Compound; Space group; Theory; Result
Ag1 Ga1 La2 S5; No. 36; DFT (r2SCAN); "pressure coefficient of the band gap dE_g/dP -21.0 meV/GPa; theoretical change in band gap per unit volumetric strain 1.35 eV; theoretical volume deformation potential of the minimum direct band gap 1.61 eV; bulk modulus 64.2 GPa"
O24 P6 Ta3 V1; No. 1; r2SCAN+U; vanadium site moment 1.55 μ_B
silver yttrium double molybdate; No. 2; r2SCAN shifted to the HSE06 gap; "index of refraction at 589 nm along a principal axis tilted 13° from b 2.19; refractive index for 589 nm light polarised at an angle of 11° to the a-axis 2.36; n (λ = 589 nm, E at 35° to c) 2.45"
Cs2 Mn3 S4; No. 21; hybrid DFT (HSE06); theoretical minimum direct band gap 3.38 eV
Na1 O9 P3 Pb1; No. 2; DFT (r2SCAN); "Vzz(Na) 0.98 ×10²¹ V/m²; electric field gradient asymmetry η at the sodium nucleus 0.51; Na quadrupolar coupling constant CQ (absolute value) 2.47 MHz; highest nuclear quadrupole resonance frequency of sodium 1.29 MHz; Vzz(Pb) 9.44 ×10²¹ V/m²; electric field gradient asymmetry η at the lead nucleus 0.15"
Ba1 Ga3 Pd2; No. 63; DFT (r2SCAN); atomic volume 20 Å3/atom
Ba3SmRu2O9; P63/mmc; DFT (r2SCAN); "minimum ruthenium–oxygen bond distance d_min 1.92 Å; minimum samarium–oxygen bond distance d_min 2.27 Å; minimum barium–oxygen bond distance d_min 2.83 Å"
CaGdAgF6; P-6; DFT (r2SCAN); "ab-plane hole mass 26 mₑ; hole effective mass along the c axis 13 mₑ"